Within PBEsol, MoP2 in C2/m (at 12 GPa) is found to have a cell volume per atom of 14 Å3/atom. Sr₂PdIn₃ in #8 was studied in HISS, where its N(E) within ~0.2 eV of E_F equals 0.252 states/eV per atom. BaMg₃O₄ in #65 was studied in mBJ, where its calculated E_gap equals 4.1 eV. Within r²SCAN, Ta2V2WFe in P4mm (remark: doubtful; without LO-TO splitting) is found to have a highest optical phonon frequency at Γ of 301 cm⁻¹. Within r²SCAN, ordered MgSi₀.₅Ge₀.₅O₃ in #12 is found to have an average κ_L at 300 K of 9.339 W/(m·K) and an isotopically pure lattice thermal conductivity κ_pure at 300 K, averaged over x, y and z of 9.444 W/(m·K). CuAu-type NbIr was studied in HSE06, where its frequency of the lowest Γ-point optical mode (negative values denote imaginary frequencies) equals 149.1 cm⁻¹. Within GW (G0W0 from PBEsol), Sn₂Pb₃GeTe₆ in #1 is found to have a calculated E_gap of 0.5 eV. Within HSE06, SrPdTe in F-43m (on the lattice of CaPdTe) is found to have a calculated E_gap of 1.4 eV.